First-principles data

HSE06 predicts that interstitial O near the a-HfO2/a-In2O3 interface (2.4 Å into amorphous HfO2 from interface 1, bonded to 1 Hf + 2 O at charge +2 and to 2 Hf + 2 In at charge -2) (remark: one site in one model; the glass itself may hold the carrier; the defect moves or rebonds away from this site; this method missed its lab check) has a transition level above valence band of amorphous In2O3 (+1/0) of 0.76 eV, a transition level below conduction band of amorphous In2O3 (+1/0) of 1.27 eV, a transition level above valence band of amorphous HfO2 (+1/0) of 1.06 eV and a transition level below conduction band of amorphous HfO2 (+1/0) of 4.50 eV.